Calculated properties

La2Ag4Zn3In (Amm2) | HSE06 hybrid DFT | ΔEf -0.28 eV per atom
Nb2C (Pnnm, #58) | HSE06 hybrid DFT | electronic density of states near the Fermi level (within about 0.2 eV) 0.273 states/eV per atom
Hg2Cd3S5 (R3m), on the lattice of Hg2Zn3S5 | HSEsol | theoretical Eg (direct) 1.434 eV
WAl5 (R32, #155) | HISS | electronic density of states near the Fermi level (within about 0.2 eV) 0.245 states/eV per atom
LiNbO3-type MgTiO3 (R3c), -1% uniaxial strain along [11-20] | r2SCAN meta-GGA | strain energy 0.822 meV/atom | uniaxial stress σ (positive in tension) -2.569 GPa
Hf2TiGeO8 (C222, #21), in the Hf2SnGeO8 lattice | DFT (PBEsol) (remark: doubtful: two programs disagree under PBEsol) | min. optical phonon freq. at Γ (imag. as negative) 45.24 cm^-1
MgZrCu (P4/nmm, #129), in the MgZrAg lattice | r2SCAN meta-GGA | bulk resistivity at room temperature 18.7 μΩ cm
K4SnGeSe2Te2 (Pm) | PET-OMat-S+D3(BJ) (machine-learned potential) (remark: without LO-TO splitting) | highest phonon wavenumber at q = 0 (without LO–TO splitting) 248 cm^-1
CaH4O2BrCl (Imm2, #44) | MACE-MPA-0 (machine-learned potential) | min. optical phonon freq. at Γ (imag. as negative) 40.30 cm^-1
TiWPtAl3 (Amm2, #38) | r²SCAN+SOC (remark: doubtful: it includes the strain energy of another functional's geometry) | ΔEf -0.51 eV per atom
D019 Fe3Ga, under uniaxial strain of +1.6% in the [0001] direction | r2SCAN meta-GGA | net spin moment 1.85 μ_B/atom
NbW2TiC4 (Cmm2, #35) | DFT (PBEsol) | incompressibility 318 GPa